First-principles data

formula; space group; case; theory; remark; electron affinity χ [eV]
(0 0 1)-oriented LaAuS2 surface; Pmma, No. 51; 11.5 Å film; HSE06; -; 3.39
(10-10)-oriented Ag3AuSe2 surface; R32, No. 155; 4.2 Å film; MS-B86bl; -; 3.69
(1 1 0)-oriented InGeI3 surface; Cmcm, No. 63; 12.4 Å film; PBEsol; -; 3.85
ZrSn2S4Se2; C2/m, No. 12; 2D form, 2 layers; r2SCAN+D3(BJ); -; 5.68
PtSiS; -; (100) film, about 9 Å thick; MS-B86bl; -; 4.59
(1 0 0)-oriented Y2Sc2AlN5 surface; C2/m, No. 12; 14.1 Å film; HSE12s; -; 2.70
(11-20)-oriented Mg2Zn3Se4Te surface; R3m, No. 160; 8.2 Å film; r²SCAN; -; 3.43
(0 1 0)-oriented SrCa5Se6 surface; C2/m, No. 12; 6.3 Å film; r²SCAN; -; 2.69
(0 0 1)-oriented BiInSe3 surface; Pnma, No. 62; 13.5 Å film; HSE03+SOC; -; 4.44
(1 1 0)-oriented SrYAgSSe2 surface; Cmcm, No. 63; 7.8 Å film; HSE06; -; 2.82
Ga2AlAs3; Cc; (010) surface, 3.5 Å film; HSE06; -; 3.09
(0 0 1)-oriented SrTeO4 surface; P2/c, No. 13; 10.6 Å film; r²SCAN; -; 3.75
CaZnO2; Pnma; (001) surface, 10.7 Å film; PBEsol; -; 4.15
(1 1 0)-oriented Al2CS surface; I-42d, No. 122; 5.3 Å film; rMS-RPBEl; -; 3.85
(11-20)-oriented BeZn4S3Te2 surface; R3m, No. 160; 3.9 Å film; PBEsol; -; 2.97
(0 1 0)-oriented ordered Mg0.5Zn0.5S surface; Pnma, No. 62; 7.3 Å film; LDA; doubtful: the cells may differ in a second way, such as a distortion that only some of them made, so their differences needn't come from the stated change; 3.78
K2NiF4-type Ca2SiO4; I4/mmm; (100) surface, 5.3 Å film; LDA; -; 1.64
(0 0 1)-oriented TlO4Br surface; Pnma, No. 62; 7.6 Å film; LDA; -; 5.10
(1 0 0)-oriented Fr2NbSeBr5 surface; I4mm, No. 107; 7.6 Å film; PBEsol; -; 4.53
(0 0 1)-oriented ScCrO3 surface; Pnma, No. 62; 7.5 Å film; HISS; not the ground state; 2.67
HfSnSSe3; -; 2D form; MS1; -; 5.33
(0 0 1)-oriented AgSbS2 surface; P2/c, No. 13; 5.4 Å film; HSE06; -; 4.07
CuSe2Cl; P21/c, No. 14; 2D form, 5 layers; r2SCAN-L; -; 4.89
(11-20)-oriented GaAl3AsSb3 surface; P3m1, No. 156; 8.5 Å film; LDA; -; 3.99